Simulation summary

compound  symmetry  case  theory  remark  density of states within about 0.4 eV of the Fermi level [states/eV per atom]
InPd3As  P1  Hg_In (site 1 of 2), 1 out of 6  HSEsol  -  0.298
BiInO2  R-3m  -  hybrid DFT (HSE06)  doubtful  0.170